| formula | space group | method | remark | energy of formation [eV per atom] |
|---|---|---|---|---|
| hexagonal CaMnPH | P6₃mc | PBEsol | not the ground state | -0.5 |
| monoclinic WSnSe₄ | Cm | optB88-vdW | doubtful: it includes the strain energy of another functional's geometry | -0.2 |